Calculated properties

orthorhombic titanium tin oxide Ti3SnO8 in Immm
functional: a calculation of effective masses (r²SCAN on HSE06's structure, without spin-orbit coupling)
holes' distance to the next band at their edge: 0.55 eV